Within r2SCAN, Sb-for-Si substitution at the fluorite CoSi₂ Σ3 (112)[11̄0] STGB (solute swapped for a Si atom 3.2 Å from the plane of the boundary, one per 1.04 nm² of boundary area) (remark: not checked against measurements) is found to have an E_seg vs. substitutional solute in bulk CoSi₂ (E_seg < 0: segregation favored) of -0.11 eV.